First-principles data

compound  symmetry  system  method  remark  result
A15 niobium-germanium  -  -  PET-OMat-S (machine-learned potential)  -  shear modulus (Hill average) 62.75 GPa; Young's modulus (Hill average) 166.6 GPa; elastic constant C11 256.0 GPa; elastic constant C12 113.1 GPa; elastic constant C44 57.56 GPa; Poisson's ratio (Hill average) 0.327
Zn<sub>6</sub>S<sub>5</sub>Se  P31m  V<sub>S</sub><sup>0</sup> defect (site 2 of 2), supercell of 36 atoms  DFT-LDA  -  theoretical widest gap near the Fermi level 2.016 eV; theoretical gap between filled and empty levels 2.016 eV
VPt<sub>2</sub>SSe<sub>5</sub>  Cm  freestanding sheet, number of layers: 2  r2SCAN+D3(BJ)  doubtful  ionization potential 5.51 eV
CuGaAl  P4/nmm  (1 0 0) facet, 10.2 Å slab  optB88-vdW  -  theoretical band gap 0.00 eV
Ti<sub>4</sub>PdPt<sub>3</sub>  Fmm2  -  EAM (force field)  -  shear modulus (Hill average) 35.76 GPa; Young's modulus (Hill average) 99.74 GPa; highest zone-centre vibration of the computed cell 283.3 cm⁻¹; energy of mixing from TiPt and TiPd in the Pmma structure 9.623 meV/atom; Poisson's ratio (Hill average) 0.395; longitudinal speed of sound in a polycrystal 4.272 km/s
Hf6C5  R-3m  Ti substituting for Hf (site 2 of 3), 1 in 18  DFT (PBEsol)  -  substitution energy 0.02 eV
TiNb3  Fm-3m  neutral Nb vacancy (next to 8 Nb), 32-atom cell  HSE03  -  density of states within about 0.4 eV of the Fermi level 1.157 states/eV per atom
orthorhombic lanthanum tantalate  -  C<sub>O</sub> defect (site 3 of 4), site fraction 1/16  r2SCANh  -  theoretical gap between filled and empty levels 1.909 eV; net spin moment of the cell 2 μB; largest spin moment on one atom 1.102 μB
TaW<sub>3</sub>Mo<sub>4</sub>  Immm  (1 0 0) facet, 7.9 Å slab  HSE06 hybrid DFT  doubtful: it includes the strain energy of another functional's geometry  surface energy 4.00 J/m2
Ag<sub>3</sub>AuIn<sub>8</sub>  Ibam  -  r2SCAN meta-GGA  -  density of states within about 0.4 eV of the Fermi level 0.346 states/eV per atom
SnHfNb<sub>2</sub>S<sub>8</sub>  P2/m  V<sub>S</sub><sup>0</sup> defect (next to 1 Nb and 2 Sn), supercell of 24 atoms  r2SCAN+D3(BJ)  -  mean outward shift of the defect site's first shell of neighbours -0.117 Å; largest shift of a host atom 0.437 Å
Ta<sub>4</sub>W<sub>2</sub>Mo<sub>3</sub>  P-3m1  (10-10) facet, 7.8 Å slab  r2SCAN meta-GGA  -  surface energy 3.39 J/m2
RhPdZnAl  P4mm  (1 1 0) facet, 4.3 Å slab  BEEF-vdW  doubtful: it includes the strain energy of another functional's geometry  surface energy 1.52 J/m2
SrRh<sub>2</sub>Bi<sub>2</sub>  P2<sub>1</sub>/m  (0 1 0) facet, 9.5 Å slab  rev-vdW-DF2  -  work function 4.01 eV
Sc<sub>8</sub>C<sub>5</sub>  C2/m  V<sub>C</sub><sup>0</sup> defect (site 1 of 3), supercell of 26 atoms  DFT (PBEsol)  -  density of states within about 0.4 eV of the Fermi level 0.766 states/eV per atom
CsKAs<sub>2</sub>F<sub>8</sub>  C2  -  B1WC  -  theoretical band gap 6.09 eV